DFT results

compound  space group  method  theoretical band gap [eV]
HgAlSbTe  #160  GW (G0W0 from r²SCAN)  1.0